Calculated properties

Calculations on the nitrogen-nitrogen pair (NO–NO) in HfO2 (space group Pca2_1) (charge +4, at a 4-fold site of O, C1 symmetry, local vibrational mode: the only one, mainly a stretch of N-N) with r²SCAN (remark: its lab check passed, but had no case like this) yield a harmonic wavenumber of 2193 1/cm and a harmonic vibrational wavenumber after double ¹⁴N → ¹⁵N substitution of the defect's two N atoms of 2119 1/cm.
Calculations on an O atom (bonded to 3 In and 1 Ga; 3.97 Å from the defect) at interstitial H (charge -1; as H on metal; nearest metals In at 1.8 Å, In at 2.1 Å, In at 3.1 Å, Ga at 3.3 Å and Ga at 3.3 Å) in amorphous In-Ga oxide (In:Ga = 1:1) with r²SCAN (remark: such values missed their lab check; a learned potential made the glass; usually not the lowest form at this charge; includes a lasting rearrangement of the glass) yield a NQCC C_Q for ¹⁷O of 2.58 MHz and a quadrupolar asymmetry parameter ηQ of 0.43.
Calculations on the etch reaction LaF3(s) + 2 Hdmae(g) → LaF(dmae)2(g) + 2 HF(g) (dmae = 2-dimethylaminoethoxide) of periodic bulk crystal of LaF3 (space group P-3c1) with rev-vdW-DF2//r²SCAN+rVV10 (remark: only r2SCAN+rVV10 has a lab check's verdict) yield a net reaction energy per atom removed of 4.23 eV.
Calculations on an O vacancy near the interface of orthorhombic HfO2(100) on amorphous SiO2 (1.8 Å into the orthorhombic HfO2 from interface 2, at a site bonded to 3 Hf) with HSE06 (remark: one site in one model; a metastable level; not converged with the cell's size; this method missed its lab check) yield a thermodynamic charge-state transition energy (-1/-2) measured from the valence band top of amorphous SiO2 of 5.46 eV and a trap level (-1/-2) below EC of a-SiO2 of 2.01 eV.
With rev-vdW-DF2//r²SCAN+rVV10, we obtain for the etch step (*O)SiF3 + HF(g) + HF(g) → *OH + HF(g) + SiF4(g) (HF breaking the last Si-O back bond, with a second HF as the proton's relay; once the site has reacted with 2 HF) on low quartz SiO2(10-10) with 7.6 vicinal silanols per square nanometre (1.31 nm² slab model) (remark: r2SCAN+rVV10 missed its lab check on barriers; a higher saddle may lie on the way; the saddle covers only a later part of the step; the saddle covers only part of the step) a reverse barrier from the adsorbed products of 1.28 eV.
With rev-vdW-DF2, we obtain for CH3NCCH on the θ-CuAl2(101) surface terminated by Al and Cu (remark: this method missed its lab check) an E_form (ref. CH4(g), NH3(g), H2(g)) of 3.74 eV.
With HSE06 ΔSCF on r²SCAN geometries, we obtain for an O atom (of a hydroxyl; neighbours In at 2.18 Å (which has 6 O), In at 2.21 Å (6 O), In at 2.44 Å (6 O); H at 0.994 Å; 0.99 Å from the defect) at interstitial H (charge +1; as a hydroxyl; nearest metals Zn at 2.2 Å, In at 2.4 Å, In at 2.6 Å, Ga at 2.6 Å and In at 2.9 Å) in amorphous indium gallium zinc oxide with an atomic ratio of In:Ga:Zn = 3:1:1 (remark: a learned potential made the glass; without the cell's charged background, about 0.2 eV higher per unit of positive charge) an O 1s core-level binding energy shift relative to the O average in the defect-free film of 1.15 eV.
Calculations on a free-standing (011) slab of polar orthorhombic (Pca21) ZrO2 with 8 cation layers (polar axis along c, 1 HCl adsorbed on each surface per 38 Å² cell) with r²SCAN+rVV10 (remark: not checked against measurements; the bare film is only metastable; it may have no barrier to the lower form; sensitive to the arrangement of H; only metastable) yield a change in ionization potential relative to the bare film (from the bulk VBM, averaged over both surfaces) of 2.08 eV.
With r²SCAN+rVV10, we obtain for a 2-atom Nb cluster on Rh(111) (lowest form found, unreacted with the surface) (remark: this method missed its lab check; the slab's magnetism may be an artefact) an energy gain per atom on clustering of isolated adatoms (positive if clustering is favorable) of -0.20 eV, a single-atom removal energy, referenced to an isolated adatom on the surface of -0.40 eV, an E/atom above the bulk metal of 0.14 eV and a binding energy per atom relative to free atoms (positive = bound) of 6.62 eV.
With HSE06 ΔSCF on r²SCAN geometries, we obtain for a Zn atom (neighbours O at 1.93, 1.97, 2.23 and 2.35 Å; H at 1.66 Å; nearest metal Ga at 2.76 Å; 1.66 Å from the defect) at interstitial H (charge -1; as H on metal; nearest metals Zn at 1.7 Å, Ga at 1.8 Å, Zn at 2.6 Å, Ga at 2.7 Å and Zn at 2.7 Å) in Ga-Zn-O in the amorphous phase (Ga:Zn at. ratio 1:1) (remark: not checked against measurements; a learned potential made the glass; usually not the lowest form at this charge; without the cell's charged background, about 0.2 eV higher per unit of positive charge) a Zn 2p core-level binding energy shift relative to the Zn average in the defect-free film of -0.16 eV.
With RPBE on r²SCAN+rVV10 geometries, we obtain for an orthorhombic (Pca2_1) Hf0.5Zr0.5O2(001) ferroelectric capacitor with N-terminated HfN(111) electrodes at zero bias (8 cation layers, ordered alloy, rock-salt HfN strained to match the film, abrupt interfaces, single domain, polarization referenced to cubic fluorite) (remark: the same calculation in r2SCAN+rVV10 missed its lab check; the electrode is strained by up to 5.3%; an electrode reconstructed; sensitive to spin; includes any change in the interface's bonding) a ΔΦB for electrons (P away from electrode − P toward electrode) of 0.63 eV.
With HSE06 (partly with r²SCAN force constants) + T-matrix and Boltzmann transport, we obtain for a molybdenum substitutional on boron (MoB) in zincblende BP (charge state q = 0, spin S = 1/2, defect density 1×10²⁰ cm⁻³, relaxation time approximation at 300 K) (remark: the same calculation in r2SCAN missed its lab check; leaves out scattering by the defect's spin or reorientation; rough, as its electronic state depends on the k-points; the force constants are rough) an upper cutoff frequency for 50% of the cumulative phonon thermal conductivity of 5.2 THz and a phonon mean free path Λ corresponding to a normalized cumulative thermal conductivity of 50% of 110 nm.
With r²SCAN+rVV10, we obtain for a surface O atom (bonded to 2 Al, and to Al of the adsorbate; accepting an H bond from O; 0.1 Å below the adsorbate-free surface's top heavy atom) beside the adsorbed product of the step O-AlMe(OiPr)* + O3 → O-Al(OiPr)(OOOMe)* (earlier: AlMe2(OiPr) monomer binds at O-H and loses Me as CH4) on hydroxylated α-Al2O3 (0001) facet with bridge-bonded OH at a surface concentration of 15.3/nm² (adsorbed at a surface density of 0.73 × 10¹⁴ per cm²) (remark: the product may have lower forms) a minimum O–Al bond length of 1.79 Å, a largest bonded O–Al distance of 1.89 Å, an O–Al(ads) bond length of 1.77 Å and a length of the hydrogen bond accepted from oxygen, measured between H and the acceptor of 2.21 Å.
With r²SCAN, we obtain for vacancy-mediated tungsten diffusion in Al3Ni2 (space group P-3m1) (Ni-site substitutional–vacancy pair, vacancy also on the Ni site) (remark: not checked against measurements) a solute–vacancy binding energy (positive = attractive) of 0.92 eV.
Calculations on the band of the rock of CH3 bonded to O (mixed with the up-and-down vibration of H bonded to three Ru; 2 modes per cell) at the reacting site before the step OMe* + H* → MeOH (earlier: MeOH dissociates at a bond to H) on clean Ru(0001) surface (A_cell = 1.0 nm²) with PBEsol (remark: not checked against measurements) yield an IR intensity per cell with the field normal to the surface of 0.0 km/mol.
Calculations on an O atom (bonded to 3 Ga at 1.88 to 2.00 Å; 2.9 Å from the defect's centre; 4.8 Å into the amorphous InGaZnO4 from the other interface) at an O vacancy (charge 0; 6.5 Å into the amorphous InGaZnO4 from the interface) in a stack of HfO2 on InGaZnO4 (both amorphous) with r²SCAN ΔSCF on HSE06 geometries (remark: atoms' shifts narrowly missed their lab check; one small model of the interface) yield an O 1s chemical shift relative to the same atom in the absence of the defect of -0.38 eV.
Calculations on the reaction Si3H8* + I* → SiH3SiH2SiH2* + HI* on Si-terminated HfSi(210) (axes b < c < a) with rev-vdW-DF2 (remark: this method missed its lab check; an adsorbate has partly split) yield a barrier height from the separately adsorbed reactants of 1.17 eV.
With r²SCAN, we obtain for the recoil ejection of H from the surface of silicon (110) terminated by hydrogen on each top silicon atom, then given 9.6 more hydrogen atoms per nm² (PKA: outermost H with 1 H–Si bond to the surface, direction: outward normal, cell: 1.25 nm², temperature: 0 K) a H–Si distance (bond to the surface, before recoil) of 1.49 Å and a Bader charge on the kicked H atom before the kick of -0.62 e.
Calculations on TiO2:Sb,N (rutile, 1 Sb_Ti + 1 N_O in 16 f.u.) (lowest-energy supercell configuration found, free of stress, orthorhombic Fmm2, axes of the undistorted rutile cell, a ≤ b) with LDA (remark: not checked against measurements; functionals disagree on whether it's polar; the cell is polar, so this may be a frozen ferroelectric's response; undoped rutile TiO2 comes out much too soft; includes local shifts around the defects) yield an ionic polarization calculated from formal charges of 2.5 μC/cm2.
With harmonic transition-state theory on rev-vdW-DF2, we obtain for the cleavage reaction N2H4(a) → 2 NH2(a) on the CO-covered Mo(321) facet (9.0 CO per square nanometre) (lateral cell area: 1.11 nm²) (remark: this method missed its lab check on clean surfaces' barriers; the layer rearranges into a lower form than its reference; the layer has a lower arrangement that the search missed; counts from the reactant's rearranged layer; the search may have missed a lower arrangement of the layer) a log10 of the forward rate constant in s⁻¹ at 200 °C of 9.7, a log10 of the forward rate constant in s⁻¹ at 300 °C of 10.4 and a log10 of the forward rate constant in s⁻¹ at 400 °C of 10.8.
Calculations on the etch step (*N)2TiF2 + HF(g) + H2O(g) → (*N)TiF3 + *NH + H2O(g) (HF breaking the Ti-N back bond, with H2O as the proton's relay; once the site has reacted with 1 HF; Ti in place of the reacting Si atom; the site also has a dative bond to *NH2) on NH2/NH-terminated β-Si3N4(0001) (6.0 and 6.0 nm⁻², respectively) (A = 1.50 nm² per surface cell) with r²SCAN+rVV10 (remark: not checked against measurements; other bonds change too) yield a reaction energy ΔE = E(separated products) − E(separated reactants), best site found of -1.65 eV.
Calculations on the reaction Si3H8* → SiH3SiH2* + SiH3* on Si-terminated IrSi(011) (axes b < a < c) precovered with 4.4 PF3 per nm² (lateral cell area: 1.57 nm²) with optB88-vdW//rev-vdW-DF2 (remark: the same calculation in rev-vdW-DF2 missed its lab check on clean surfaces' barriers; it binds differently on the clean surface; the clean surface's value is doubtful; further bonds break past the saddle) yield an ETS(covered) − ETS(clean), both relative to the gas phase of 1.70 eV.
Calculations on a layer of atomic N on the Al-terminated Al3Ta(110) surface (4.3 N atoms/nm²) with RPBE on rescaled rev-vdW-DF2 geometries (remark: the same calculation in rev-vdW-DF2 missed its lab check on pure metals) yield a ⟨E_ads⟩ per N, reference NH3(g) − 3/2 H2(g), negative if exothermic of 0.45 eV.
Calculations on the removal of one surface atom as WF6(g) on F-covered W(100) at a coverage of 7.5 F atoms/nm², starting from the clean surface (A = 0.80 nm² per surface cell) with r²SCAN+rVV10 (remark: not checked against measurements; an upper bound; r2SCAN+rVV10's magnetism here may be an artefact) yield a lowest removal energy found among the sites, with any ligands supplied by the surface of 9.42 eV.